Computed values

Q: What does HSE06 hybrid DFT give for the (001) surface of Cu3POSe3 [Cm] (ending in half a plane of Cu over Se, from the bulk band edges)?
A: The electron affinity is 3.72 eV.

Q: What does r2SCAN+rVV10 give for monoclinic Tm(NO3)3 (201) [P21/c, No. 14] (terminated by 2 O (out of 5 O) over O (out of TmNO2), NO (out of N2O), N (out of N2O), Tm (out of TmNO2), 2 O (out of 5 O), O, 3 O (out of 5 O), NO2 (out of TmNO2), NO (out of N2O), N (out of N2O), TmNO (out of TmNO2), 3 O (out of 5 O) and O, from the bulk band edges) (remark: 4f levels left out)?
A: The electron affinity is 4.13 eV.

Task: estimate the HSE06 hybrid DFT result for tetragonal BiF5 (210) [I4/m, No. 87] (terminated by 2 F (out of BiF5) over BiF3 (out of BiF5) and BiF5, from the bulk band edges).
Answer: electron affinity 8.11 eV

Task: estimate the HSE06 hybrid DFT result for cubic CsBC3BrF9 (110) [P213, No. 198] (terminated by F (out of CF) over a half-occupied layer of F, a half-occupied layer of F, a half-occupied layer of F, F, C (out of CF) and C, from the bulk band edges).
Answer: electron affinity 0.95 eV

In the lab, SrTiO3 (Pm-3m) shows an electron affinity of 3.9 eV.
Task: estimate the HSE06 hybrid DFT result for the (011) surface of SrTiO3 [Imma] (ending in O (out of SrO2) over Ti, from the bulk band edges).
Answer: electron affinity 4.76 eV

Q: What does HSE06 hybrid DFT give for monoclinic C3H4KN7O (10-1) [P21, No. 4] (terminated by a half-occupied layer of H over CN2, from the bulk band edges)?
A: The electron affinity is 1.56 eV.

In experiments on CaO (Fm-3m), the electron affinity is 0.8 eV (approximate).
Q: What does HSE06 hybrid DFT give for CaO (110) (terminated by CaO over CaO, from the bulk band edges)?
A: The electron affinity is -0.30 eV.

Q: What does HSE06 hybrid DFT give for a (010)-oriented surface of orthorhombic LiTiO(PO4) (terminated by a half-occupied layer of Li over O, from the bulk band edges)?
A: The electron affinity is 2.69 eV.

Q: What does r2SCAN meta-GGA give for monoclinic Gd3Y13O24 (21-1) [C2, No. 5] (terminated by 3 O over 3 O, 3 O, 3 O and GdY5, from the bulk band edges)?
A: The electron affinity is 1.61 eV.

Task: estimate the r2SCAN+rVV10 result for monoclinic InSb3S6 (001) [P21/m, No. 11] (terminated by S over Sb and S, from the bulk band edges).
Answer: electron affinity 4.51 eV

Task: estimate the r2SCAN meta-GGA result for orthorhombic Cs2LiVO4 (110) [Cmc21, No. 36] (terminated by Cs over O and O, from the bulk band edges).
Answer: electron affinity 0.59 eV

Task: estimate the r2SCAN+rVV10 result for orthorhombic AgGaTeSe (101) [I212121, No. 24] (terminated by Ag over Se, from the bulk band edges).
Answer: electron affinity 4.52 eV

Q: What does HSE06 hybrid DFT give for the (10-14) surface of ScCrN2 [R-3m] (ending in ScCrN2 over ScCrN2, from the bulk band edges)?
A: The electron affinity is 2.03 eV.

Task: estimate the HSE06 hybrid DFT result for triclinic K2In2B2P4O16(OH)2 (011) [P-1, No. 2] (terminated by O over K, from the bulk band edges).
Answer: electron affinity 1.84 eV

Q: What does r2SCAN meta-GGA give for monoclinic ordered RuSe0.5S1.5 (010) [P21, No. 4] (terminated by SeS over 2 Ru, from the bulk band edges)?
A: The electron affinity is 4.64 eV.

Task: estimate the r2SCAN+rVV10 result for monoclinic Ba2P7Br (010) [P21/m, No. 11] (terminated by a half-occupied layer of P over P, Ba2P3Br, P, 2 P and P, from the bulk band edges).
Answer: electron affinity 3.20 eV